Simulation summary

crystal	symmetry	system	expt.	theory	bulk modulus B0 [GPa]
face-centered cubic Ti	-	-	Ti (P63/mmc): bulk modulus 110 GPa (polycrystal, 99.0% Ti, annealed bar)	PBEsol	114
titanium aluminum germanide Ti3AlGe	Pm-3m	-	-	PET-OMAD-S (machine-learned potential)	92
Sr3NBi	Pm-3m	-	-	PET-OMAD-S (machine-learned potential)	49
zinc oxide ZnO	-	at a pressure of 12 GPa	ZnO (P63mc) at ambient pressure: bulk modulus 141.4 GPa	PET-OMAD-S (machine-learned potential)	195